{"compound": "trigonal CS2V2", "space_group": "P-3m1", "method": "r2SCAN meta-GGA", "shear modulus of elasticity [GPa]": 42, "elastic modulus (E) [GPa]": 101}